DFT results

LaNiSi2 in Cmcm, (110) surface / learned potential, on a structure that it relaxed and DFT didn't / E_ads(H) (MLIP relaxation and energy) -0.31 eV / E_ads(C) (MLIP relaxation and energy) 2.51 eV / E_ads(CH3) from MLIP relaxation 0.25 eV
NdNiSb(001) surface in P4/nmm / learned potential, on a structure that it relaxed and DFT didn't / E_ads(H) (MLIP relaxation and energy) 0.27 eV / E_ads(CH3) from MLIP relaxation 0.94 eV / MLP-predicted E_ad of H minus that of CH3 on the MLP-relaxed structure -0.67 eV
LaCoBN(001) surface in P4/nmm / learned potential, on a structure that it relaxed and DFT didn't / E_ads(H) (MLIP relaxation and energy) 0.41 eV / E_ads(CH3) from MLIP relaxation 1.21 eV / MLP-predicted E_ad of H minus that of CH3 on the MLP-relaxed structure -0.80 eV
HfGeAs(001) surface in P4/nmm / learned potential, on a structure that it relaxed and DFT didn't / E_ads(H) (MLIP relaxation and energy) -0.30 eV / E_ads(OH) from MLIP relaxation 0.25 eV / MLP-predicted E_ad of H minus that of OH on the MLP-relaxed structure -0.55 eV
ErNi2Ge2 in I4/mmm, (103) surface / learned potential, on a structure that it relaxed and DFT didn't / E_ads(H) (MLIP relaxation and energy) -0.03 eV / E_ads(N) (MLIP relaxation and energy) -0.19 eV / E_ads(H) − E_ads(N) (MLIP relaxation and energies) 0.16 eV
YFeCoGe2 in I-4m2, (001) surface / learned potential, on a structure that it relaxed and DFT didn't / E_ads(H) (MLIP relaxation and energy) -0.21 eV / E_ads(N) (MLIP relaxation and energy) -0.51 eV / E_ads(H) − E_ads(N) (MLIP relaxation and energies) 0.30 eV
TiRhAs(210) surface in Pnma / learned potential, on a structure that it relaxed and DFT didn't / E_ads(H) (MLIP relaxation and energy) -0.67 eV
NiPtBi2 in Pmma, (013) surface / learned potential, on a structure that it relaxed and DFT didn't / E_ads(H) (MLIP relaxation and energy) -0.33 eV / E_ads(O) (MLIP relaxation and energy) 0.55 eV / E_ads(H) − E_ads(O) (MLIP relaxation and energies) -0.88 eV